DFT results

- NH2 adsorbate on the clean (111) surface of aluminum, molecular adsorption, coverage 0.91 nm⁻²: RPBE d_min(N_ads-Al_surf) 2.04 Å
- AlB2 (space group P6/mmm), r2SCAN structure: DFT (PBEsol) mean Fermi velocity v_F 15.1 ×10⁵ m/s
- gaseous NH2I, name: iodoamine: ωB97X-D3(BJ) zero-point energy correction 0.701 eV
- AlN (wurtzite), Mg content 25% and Ti content 25% of cation sites, fully relaxed, one Al24Mg12Ti12N48 SQS, uniform switching through the layered hexagonal (P6_3/mmc) structure: r²SCAN+rVV10 (remark: not checked against measurements; probably an upper bound) energy barrier to polarisation reversal, ΔE_b 42.4 meV per formula unit
- the gas-phase dissociative electron attachment e⁻ + EtC≡CEt → CH3CHCCCH2CH3⁻ + H, parent molecule: 3-hexyne: r²SCAN-D4//ωB97X-D3(BJ) (remark: not checked against measurements) thermochemical threshold at 0 K 2.89 eV
- amorphous 1:3:6 indium-gallium-zinc oxide, Ga atom (neighbours O at 1.79, 1.89 and 1.90 Å; H at 1.62 Å; nearest metal Zn at 3.10 Å; 1.62 Å from the defect) at an O vacancy holding two H (charge 0; as two H on metals; the missing O was bonded to 1 Ga and 3 Zn; nearest metals Ga at 1.9 Å, Zn at 2.0 Å, Zn at 2.0 Å, Zn at 2.3 Å and Ga at 3.4 Å): LAK on r²SCAN geometries (remark: such values missed their lab check; a learned potential made the glass; the sign means little, as η is near 1) ⁷¹Ga quadrupolar coupling constant C_Q -14.5 MHz, η (EFG) 0.94
- ethylenediamine-promoted aqueous Si-C bond breaking by H2O in the Si(OSiH3)3-CH3 cluster model of low-k carbon-doped oxide, associative pathway, 3 additional explicit waters, etchant concentration 1 mol/L: ωB97M-V/C-PCM//B3LYP-D4 (remark: this method missed its lab check) ΔG‡ at 25 °C (maximum rise in G from the reactants or any prior minimum) 157.7 kJ mol⁻¹, log10 of the per-bond transition state theory rate in s⁻¹ at 25 °C in 1 M etchant -14.8
- wurtzite ZnO alloyed with Be at 16.7% of the cation sites, zero external stress, single Zn40Be8O48 SQS cell, lowest-lying free (unconstrained) switching path found, 48-f.u. cell: DFT-LDA (remark: not checked against measurements) energy barrier to polarisation reversal, ΔE_b 58.2 meV per formula unit
- P42/nmc-phase ZrO2 with 6.25% Ge on the cation sublattice, dopants filling neighbouring cation planes one by one, the planes normal to the c axis of the polar phase, relaxed lattice, Zr30Ge2O64 simulation cell: DFT (r2SCAN) (remark: not checked against measurements) calculated VBM–CBM gap (counting any defect levels) 4.6 eV
- PdBr2 (space group C2/c): RPBE//rev-vdW-DF2 (remark: has imaginary modes; on a k-mesh that can miss the band edges) calculated VBM–CBM gap 0.6 eV
- N on O's site with added H near the interface of amorphous Al2O3 on amorphous InGaZn4O7, 6.4 Å into the amorphous InGaZn4O7 from interface 1: hybrid DFT (HSE06) (remark: one site in one model) net spin moment of the cell at charge +4 2 μ_B, peak single-atom spin from Hirshfeld population analysis, on N, in the +4 charge state 1.09 μ_B
- gas-phase bond fission of WO3 yielding WO2 + O: r²SCAN-D4//ωB97X-D3(BJ) (remark: not checked against measurements) bond dissociation energy (BDE) at 0 K 6.37 eV
- amorphous In-Ga oxide (In:Ga = 2:1), Ga atom (bonded to 5 O; 2.41 Å from the defect) at interstitial H (charge -1; as a hydroxyl; nearest metals Ga at 2.4 Å, In at 2.5 Å, Ga at 2.6 Å, In at 2.6 Å and In at 2.7 Å): HSE06 on r²SCAN geometries (remark: such values missed their lab check; a learned potential made the glass; metals trap two of the electrons, and in HSE06 such forms are almost never as stable as charge +1) ⁷¹Ga quadrupolar coupling constant C_Q 28.8 MHz
- rutile-structured TiO2 with Ti-site co-substitution of 1 Nd and 1 Ta per 8-f.u. supercell, energetically most favorable arrangement found, stress-free (P1), referred to the ideal rutile cell with a ≤ b: r²SCAN+rVV10 (remark: not checked against measurements; functionals give different forms of the rutile cell) unit-cell edge length a 4.718 Å, b lattice parameter 4.736 Å, lattice parameter c 3.068 Å, V/Z 34.23 Å3, maximum deviation of the cell angles from 90° 2.7 deg
- alpha-Al2O3 (space group R-3c), Na_i defect: DD-RSH-CAM (remark: a lower state may be missing; the host's gap may be too wide; this method missed its lab check) (+/0) level relative to the valence band maximum 9.82 eV, donor ionization energy (+/0) 0.16 eV
- the reaction Rh(CH2CHCHCH2)(Cp)* → Rh(CH2CHCHCH)(Cp)* + H* on Rh(111): rev-vdW-DF2 (remark: this method puts whole depositions too far uphill) ΔE of reaction with adsorbates at infinite separation -0.66 eV
- monoclinic ZrO2 (space group P21/c), C on O's site next to a vacancy of O, charge +1, spin 1/2, on the O site with 4 Zr at a mean 2.21 Å and the O site with 3 Zr at a mean 2.09 Å, about C1 symmetry, nucleus: O with 3 Zr at 2.06 to 2.14 Å, 4.44 Å from the atom with the most spin: PBEsol on HSE06 geometries (remark: this charge is never the stable one) ¹⁷O isotropic hyperfine coupling constant -9.13 MHz, b(¹⁷O) in A∥ = a + 2b -3.22 MHz, ¹⁷O quadrupole coupling constant -0.85 MHz, net unpaired spin inside the atomic Voronoi polyhedron 0.020 electrons
- non-crystalline InGaZnO4 carrying 6.9 OH per nm² of surface, surface In atom (bonded to 4 O, and to I of the adsorbate; 0.7 Å below the adsorbate-free surface's top heavy atom) beside reacted SiH2I2 (split into SiH2 (on O), I (on Zn) and I (on In)), adsorbate coverage of 0.86 per nm²: r²SCAN+rVV10 (remark: one small patch, and a learned potential made the glass; the surface is metastable, as it has a lower form; other products may be lower) shortest In–O bond 2.05 Å, maximum bond distance r_max(In–O) 2.33 Å, d(In–I_ads) 2.74 Å
- a-InZnO (In:Zn = 2:1), O atom (bonded to 3 In and 1 Zn; 3.23 Å from the defect) at interstitial H (charge -1; as H on metal; nearest metals In at 1.9 Å, In at 2.1 Å, In at 3.6 Å, In at 3.7 Å and In at 3.8 Å): HSE06 on r²SCAN geometries (remark: such values missed their lab check; a learned potential made the glass; usually not the lowest form at this charge) oxygen-17 quadrupolar coupling C_Q 1.21 MHz
- gas-phase dissociation Fe(CO)3(NCMe) → Fe(CO)2(NCMe) + CO, NCMe: acetonitrile: ωB97M-V//ωB97X-D3(BJ) (remark: not checked against measurements; a ground state's spin is unsure) bond dissociation energy (BDE) at 0 K 1.29 eV
- wurtzite GaN with Be on 8.33% of the cation sites and Zr on 8.33% of the cation sites, stress-free, one quasi-random Ga40Be4Zr4N48 cell: DFT-LDA (remark: the same calculation in HSE06 missed its lab check) calculated VBM–CBM gap (counting any defect levels) 2.1 eV
- adlayer of RuCp on Al-terminated RuAl(100), lateral cell area: 1.07 nm²: r²SCAN+rVV10//rev-vdW-DF2 (remark: not checked against measurements; at best metastable in rev-vdW-DF2; a forced packing, past saturation) mean energy of formation per adsorbate from Ru(s), CH4(g) and H2(g) at 4.7 per nm² 6.58 eV
- Yb-doped polar orthorhombic Hf0.5Zr0.5O2 (Pca2₁) with Yb on 18.8% of cation sites and charge-compensating vacancies on 4.69% of O sites, zero pressure, one Hf13Zr13Yb6O61 SQS: DFT (PBEsol) (remark: not checked against measurements; the polar phase is strongly distorted) unit-cell edge length a 5.231 Å, unit-cell parameter b 5.078 Å, lattice constant c 5.119 Å
- interstitial Li in amorphous Si4O5N2, q = 0, average of the lowest-energy sites of the cells: DFT (r2SCAN) (remark: this method missed its lab check; a learned potential made the glass; charge or spin leaves the guest in some cells) shortest Li–X distance (X = any atom) 1.96 Å